DFT results

an O dangling bond (backed by two Hf) with Cl in place of the O near the interface of amorphous HfO2 on monolayer MoS2, 1.4 Å into the amorphous HfO2 from interface 2 by r²SCAN+rVV10 (remark: one site in one model; shallow levels aren't counted) => stable charge across the gap of monolayer MoS2 0.00 e
O dangling bond (backed by two Al) with Cl in place of the O near the interface of amorphous Al2O3 on monolayer MoS2, a-Al₂O₃ side of interface 2, d = 2.0 Å by HSE06+D3(BJ) (remark: one site in one model; shallow levels aren't counted) => stable charge across the gap of monolayer MoS2 0.00 e
S substituting for O near the interface of amorphous SiO₂ on single-layer MoS₂, 4.1 Å deep in the a-SiO₂ layer measured from interface 2, bonded to 2 Si by TASK (remark: one site in one model; shallow levels aren't counted) => stable charge across the gap of monolayer MoS2 0.00 e